Calculated properties

[rev-vdW-DF2//r2SCAN+rVV10] W(110) (clean surface), reaction [C4H9S]* + Si2Cl6 → Cl* + [C4H9S]Si(SiCl3)Cl2 at a full inhibitor layer of butanethiol (bound by BuSH → C4H9S* + ½ H2; 6.1 per nm²), cell footprint 1.48 nm² (remark: not checked against measurements; an inhibitor lifts off the surface, over an unknown barrier; from a constrained structure, not a true saddle): TS energy relative to separated reactants = 3.28 eV, activation barrier relative to the adsorbed state = 3.58 eV
[r2SCAN+rVV10] OH-terminated monoclinic HfO2(-111) (2.3 terminal and 2.3 bridging OH nm⁻²), MoF6 adsorbed, cell footprint 1.31 nm² (remark: includes a rearrangement of the surface; the adsorbed molecule has a nearly broken bond; the reference surface relaxed to a lower form): shortest F–Hf distance between the molecule and the surface (F in the molecule, Hf in the surface) = 2.08 Å, shortest Mo–O distance between the molecule and the surface (Mo in the molecule, O in the surface) = 1.95 Å, largest Mo-F bond stretch on adsorption = 20 %, net Bader charge of the adsorbed molecule = -0.60 e
[transition-state theory on rev-vdW-DF2//r2SCAN+rVV10] pristine TiN(100), reaction Mo(cht)(CO)3 → C10H7MoO3* + H* (by C-H scission, on the surface's metal atoms; Mo(cht)(CO)3 = tricarbonyl(cycloheptatriene)molybdenum) at a full inhibitor layer of 3-hexyne (bound by hexyne → C6H9* + ½ H2; 2.8 per nm²), 1.78 nm² supercell, gas pressure 10 Pa (remark: not checked against measurements; with estimated vibrations): activation energy of the reaction from the adsorbed state, from the local Arrhenius slope at 250 °C = 2.35 eV, log10 of the forward rate constant from the adsorbed state (s⁻¹) at 250 °C = -11.9, log10 of the reaction probability at 250 °C = -26.4
[transition-state theory on ωB97M-V//r2SCAN+rVV10] methylated a-SiO2 representing SiOCH, with surface densities of 2.8 nm⁻² for Si-CH3 and 1.4 nm⁻² for OH, bis(1-dimethylamino-2-propoxo)nickel adsorbed on a full inhibitor layer of (dimethylamino)trimethylsilane (bound by SiMe3(NMe2) + H* → SiC3H9* + C2H7N; 0.7 per nm²), 1.45 nm² supercell, gas pressure 10 Pa (remark: not checked against measurements; one patch of a glass that a learned potential made; the slab may have a lower form; with estimated vibrations): log10 of the equilibrium fractional coverage by the intact molecule at 250 °C, ignoring reactions = -6.3